HSE06 run on bcc Sn (Im-3m), at 1.5 GPa finished: density of states N(E) averaged over approximately EF ± 0.2 eV = 0.499 states/eV per atom, mean Fermi velocity ⟨vF⟩ = 17.28 10⁵ m/s